DFT results

r²SCAN run on TbAl₂Ge₂ (P3̄m1), (112̄0) surface, 4.2-Å-thick slab finished: N(E) within ~0.2 eV of EF = 0.708 states/eV per atom, degree of spin polarisation around EF = -46.96 %, largest local magnetic moment (spin contribution) = 5.912 Bohr magnetons
GGA-PBEsol run on Ga₂Al₃As₃Sb₂ (Imm2), neutral Al-site vacancy (VAl) (next to 4 Sb), 30-site supercell, all Δμ = 0 relative to the elemental phases finished: formation energy = 1.87 eV